Simulation summary

bare rutile SnO2(110), ordered monolayer of the thiol C6H5F9S (R-SH → RS* + H*, R = 1H,1H,2H,2H-perfluorohexyl, H* on a surface anion), 3.11 molecules per nm², 2 per cell | optB88-vdW on rev-vdW-DF2 geometries (remark: not checked against measurements; sensitive to the slab's thickness) | monolayer formation energy per molecule from the uncoated substrate and the vapor (negative values favorable): -2.53 eV
pristine (0001) face of the α polymorph of Al2O3, ordered monolayer of the carboxylic acid C8H8O2 (R-COOH → RCOO* + H*, R = benzyl, H* on a surface anion), molecular coverage 3.41 nm⁻², 2 per periodic cell | BEEF-vdW on rev-vdW-DF2 geometries (remark: not checked against measurements) | monolayer formation energy per molecule from the uncoated substrate and the vapor (negative values favorable): -2.30 eV
Ta-terminated (0001) face of θ-TaN, ordered monolayer of the amine C12H27N (R-NH2 → RNH2*, R = dodecyl), molecular coverage 4.48 nm⁻², 1 per periodic cell | rev-vdW-DF2 (remark: not checked against measurements; the uncoated surface has a lower, rebuilt form) | monolayer formation energy per molecule from the uncoated substrate and the vapor (negative values favorable): -2.06 eV | grafting energy per unit area from the vapour onto the ungrafted surface (negative = favourable): -9.2 eV/nm²
unfunctionalized RuAl(110), ordered monolayer of the alkyne C6H10 (R-C≡CH → RCC* + ½ H2, R = butyl), molecular coverage 3.99 nm⁻², 1 per periodic cell | r²SCAN+rVV10 on rev-vdW-DF2 geometries (remark: not checked against measurements; r2SCAN+rVV10's magnetism here may be an artefact) | monolayer formation energy per molecule from the uncoated substrate and the vapor (negative values favorable): -2.74 eV | bare-surface work function Φ0: 4.81 eV
adsorbate-free Ir(111) surface, ordered monolayer of the phosphonic acid C11H25O4P (R-PO(OH)2 → RPO3H* + ½ H2, R = 11-hydroxyundecyl), molecular coverage 4.49 nm⁻², 2 per periodic cell | r²SCAN+rVV10 on rev-vdW-DF2 geometries (remark: not checked against measurements; a thicker slab probably binds a little more strongly) | monolayer formation energy per molecule from the uncoated substrate and the vapor (negative values favorable): -2.42 eV
bare Ni(111), ordered monolayer of the phosphonic acid C18H39O3P (R-PO(OH)2 → RPO3H* + ½ H2, R = octadecyl), 4.81 molecules per nm², 1 per cell | rev-vdW-DF2 (remark: not checked against measurements) | monolayer formation energy per molecule from the uncoated substrate and the vapor (negative values favorable): -2.85 eV | grafting energy per unit area from the vapour onto the ungrafted surface (negative = favourable): -13.7 eV/nm² | bare-surface work function Φ0: 5.37 eV
Ge(111), with one H on each top Ge atom, ordered monolayer of the alkyne C12H5F17 (Ge-H* + R-C≡CH → Ge-CH=CHR*, R = 1H,1H,2H,2H-perfluorodecyl), 2.89 molecules per nm², 2 per cell | rev-vdW-DF2 (remark: not checked against measurements) | monolayer formation energy per molecule from the uncoated substrate and the vapor (negative values favorable): -2.56 eV | grafting energy per unit area from the vapour onto the ungrafted surface (negative = favourable): -7.4 eV/nm²
adsorbate-free Cu(100) surface, ordered monolayer of the phosphonic acid C6H2F5O3P (R-PO(OH)2 → RPO3H* + ½ H2, R = pentafluorophenyl), molecular coverage 3.16 nm⁻², 2 per periodic cell | BEEF-vdW on rev-vdW-DF2 geometries (remark: not checked against measurements) | monolayer formation energy per molecule from the uncoated substrate and the vapor (negative values favorable): -1.52 eV | bare-surface work function Φ0: 4.73 eV
clean wz-ZnO(10-10) surface, ordered monolayer of C6H6O (R-OH → RO* + H*, R = phenyl, H* on a surface anion), molecular coverage 3.98 nm⁻², 2 per periodic cell | optB88-vdW on rev-vdW-DF2 geometries (remark: not checked against measurements) | monolayer formation energy per molecule from the uncoated substrate and the vapor (negative values favorable): -2.01 eV
adsorbate-free Ti(0001) surface, ordered monolayer of the thiol C10H5F17S (R-SH → RS* + ½ H2, R = 1H,1H,2H,2H-perfluorodecyl), molecular coverage 2.69 nm⁻², 1 per periodic cell | optB88-vdW on rev-vdW-DF2 geometries (remark: not checked against measurements; r2SCAN+rVV10's magnetism here may be an artefact; without spin, though the layer may be magnetic) | monolayer formation energy per molecule from the uncoated substrate and the vapor (negative values favorable): -4.07 eV
clean β-Ga2O3(010), ordered monolayer of the sulfonic acid C18H38O3S (R-SO3H → RSO3* + H*, R = octadecyl, H* on a surface anion), molecular coverage 2.91 nm⁻², 2 per periodic cell | BEEF-vdW on rev-vdW-DF2 geometries (remark: not checked against measurements; the uncoated surface has a lower, rebuilt form) | monolayer formation energy per molecule from the uncoated substrate and the vapor (negative values favorable): -3.77 eV
bare tetragonal SrTiO3(001), SrO-ended, ordered monolayer of the thiol C8H18S (R-SH → RS* + H*, R = octyl, H* on a surface anion), molecular coverage 3.3 nm⁻², 1 per periodic cell | BEEF-vdW on rev-vdW-DF2 geometries (remark: not checked against measurements) | monolayer formation energy per molecule from the uncoated substrate and the vapor (negative values favorable): -1.66 eV
bare NiAl(110), ordered monolayer of the amine C12H27N (R-NH2 → RNH2*, R = dodecyl), 4.33 molecules per nm², 1 per cell | r²SCAN+rVV10 on rev-vdW-DF2 geometries (remark: not checked against measurements) | monolayer formation energy per molecule from the uncoated substrate and the vapor (negative values favorable): -1.71 eV | bare-surface work function Φ0: 4.90 eV
4H-SiC(0001), with one OH on each top Si atom, ordered monolayer of the silanetriol C12H12O3Si (O-H* + R-Si(OH)3 → O-Si(OH)2R* + H2O, R = biphenyl-4-yl), 4.88 molecules per nm², 2 per cell | BEEF-vdW on rev-vdW-DF2 geometries (remark: not checked against measurements; on the hexagonally stacked one of this polytype's two terraces; the silanes aren't cross-linked; a packing that reacted further is lower, so the layer may not last) | monolayer formation energy per molecule from the uncoated substrate and the vapor (negative values favorable): 1.14 eV
bare Au(111), ordered monolayer of the phosphonic acid C12H11O3P (R-PO(OH)2 → RPO3H* + ½ H2, R = biphenyl-4-yl), 3.92 molecules per nm², 2 per cell | r²SCAN+rVV10 on rev-vdW-DF2 geometries (remark: not checked against measurements; without the herringbone reconstruction) | monolayer formation energy per molecule from the uncoated substrate and the vapor (negative values favorable): -1.18 eV | bare-surface work function Φ0: 5.30 eV
unfunctionalized TiN(100), ordered monolayer of the alkyne C8H6 (R-C≡CH → RCC* + ½ H2, R = phenyl), molecular coverage 4.48 nm⁻², 2 per periodic cell | BEEF-vdW on rev-vdW-DF2 geometries (remark: not checked against measurements) | monolayer formation energy per molecule from the uncoated substrate and the vapor (negative values favorable): -0.51 eV | bare-surface work function Φ0: 3.14 eV
bare Ag(111), ordered monolayer of the sulfonic acid C4H10O3S (R-SO3H → RSO3* + ½ H2, R = butyl), 4.63 molecules per nm², 1 per cell | BEEF-vdW on rev-vdW-DF2 geometries (remark: not checked against measurements) | monolayer formation energy per molecule from the uncoated substrate and the vapor (negative values favorable): -0.73 eV | bare-surface work function Φ0: 4.64 eV
bare GaN(10-10), ordered monolayer of the phosphonic acid C11H25O4P (R-PO(OH)2 → RPO3H* + H*, R = 11-hydroxyundecyl, H* on a surface anion), 2.43 molecules per nm², 2 per cell | optB88-vdW on rev-vdW-DF2 geometries (remark: not checked against measurements; protons moved, so the layer isn't quite the equation's product) | monolayer formation energy per molecule from the uncoated substrate and the vapor (negative values favorable): -6.43 eV
bare Ru(0001), ordered monolayer of C6H6O (R-OH → RO* + ½ H2, R = phenyl), 3.17 molecules per nm², 1 per cell | BEEF-vdW on rev-vdW-DF2 geometries (remark: not checked against measurements; a ring has leant over, and binds through its carbons) | monolayer formation energy per molecule from the uncoated substrate and the vapor (negative values favorable): -0.42 eV
clean monoclinic WO3(001), ordered monolayer of the carboxylic acid C7H5F9O2 (R-COOH → RCOO* + H*, R = 1H,1H,2H,2H-perfluorohexyl, H* on a surface anion), molecular coverage 1.84 nm⁻², 1 per periodic cell | r²SCAN+rVV10 on rev-vdW-DF2 geometries (remark: not checked against measurements; protons moved, so the layer isn't quite the equation's product) | monolayer formation energy per molecule from the uncoated substrate and the vapor (negative values favorable): -1.88 eV
bare rutile TiO2(110), ordered monolayer of the carboxylic acid C5H10O2 (R-COOH → RCOO* + H*, R = butyl, H* on a surface anion), 5.23 molecules per nm², 2 per cell | r²SCAN+rVV10 on rev-vdW-DF2 geometries (remark: not checked against measurements; sensitive to the slab's thickness; not every molecule is bonded to the surface; protons moved, so the layer isn't quite the equation's product) | monolayer formation energy per molecule from the uncoated substrate and the vapor (negative values favorable): -1.71 eV
bare tetragonal W2N(001), of the β-Mo2N type, ordered monolayer of the phosphonic acid C18H39O3P (R-PO(OH)2 → RPO3H* + ½ H2, R = octadecyl), 3.64 molecules per nm², 2 per cell | r²SCAN+rVV10 on rev-vdW-DF2 geometries (remark: not checked against measurements; the uncoated surface has a lower, rebuilt form) | monolayer formation energy per molecule from the uncoated substrate and the vapor (negative values favorable): -5.28 eV
unfunctionalized AlN(10-10), ordered monolayer of the carboxylic acid C12H25NO2 (R-COOH → RCOO* + H*, R = 11-aminoundecyl, H* on a surface anion), molecular coverage 2.59 nm⁻², 2 per periodic cell | r²SCAN+rVV10 on rev-vdW-DF2 geometries (remark: not checked against measurements) | monolayer formation energy per molecule from the uncoated substrate and the vapor (negative values favorable): -5.68 eV
bare RuO2(110), ordered monolayer of the sulfonic acid C8H18O3S (R-SO3H → RSO3* + H*, R = octyl, H* on a surface anion), 2.55 molecules per nm², 1 per cell | rev-vdW-DF2 (remark: not checked against measurements; r2SCAN+rVV10's magnetism here may be an artefact; without spin, though the layer may be magnetic) | monolayer formation energy per molecule from the uncoated substrate and the vapor (negative values favorable): -3.62 eV | grafting energy per unit area from the vapour onto the ungrafted surface (negative = favourable): -9.2 eV/nm²